Computed values

Formula	Symmetry	Case	Theory	Remark	Result
BaPdP	#109	-	HSE	-	density of states N(E) averaged over approximately EF ± 0.2 eV 0.471 states/eV per atom
In3GaP2Sb2	R3m	-	HSEsol	-	density of states N(E) averaged over approximately EF ± 0.4 eV 0.026 states/eV per atom
Sn8Te5S3	#8	-	HSE	doubtful: it includes the strain energy of another functional's geometry	mixing enthalpy with respect to Pnma SnS and Pnma SnTe 26.50 meV atom⁻¹
Ta3B4	Immm	Br substituting for B (3-fold site), 1 in 20	optPBE-vdW	doubtful: it includes the strain energy of another functional's geometry	substitution energy 10.33 eV
Rh2Al5	P63/mmc	Ga substituting for Al (next to 6 Al and 6 Rh), 1 in 20	optB88-vdW	doubtful: it includes the strain energy of another functional's geometry	substitution energy 0.69 eV
Co5Ni	P-62m	-	PET-OMat-S (machine-learned potential)	-	formation enthalpy -0.01 eV atom⁻¹
SrRh2SiAs(100) slab	#107	8.2 Å thick	GGA-PBEsol	-	surface energy γ 1.31 J m-2
NiAsS	P213	neutral Ni-on-As antisite, 24-atom cell, from the pure elements	r²SCAN	-	formation energy E_f 1.34 eV
Au3Al2	Pnma	Ag substituting for Au (next to 6 Al and 4 Au), 1 in 24	r²SCAN+SOC	-	density of states N(E) averaged over approximately EF ± 0.4 eV 0.226 states/eV per atom
InGa2P2Sb	Imm2	Se substituting for P (next to 4 Ga), 1 in 10	HSE	-	computed largest gap near EF 0.670 eV; computed electronic gap between occupied and empty levels 0.000 eV
YAuBi2	-	(101) film, about 8 Å thick ({112} on the underlying tetragonal axes), with P for the outermost Bi	BEEF-vdW	-	vacuum work function 4.34 eV
Sc3GaO	#63	-	HSE	-	formation enthalpy -1.60 eV atom⁻¹
InGa5Te3Se3	-	neutral Se_Te (site 1 of 3) in a sheet, 36-site supercell	GGA-PBEsol	-	VBM depth below vacuum 5.25 eV
Heusler TiCo2Al	#225	Cr_Ti, 1/8 substitution	PET-OMat-S (machine-learned potential)	-	substitution energy 1.61 eV
Ga2AlN2P(100) slab	#44	5.1 Å thick	r²SCAN	-	EA 3.92 eV
H2MnP2O7	#15	Si_P, 1/8 substitution	HSE	-	computed largest gap near EF 2.084 eV; computed electronic gap between occupied and empty levels 1.173 eV; total magnetization of the cell 19 μB; max. atomic spin moment ms 4.366 μB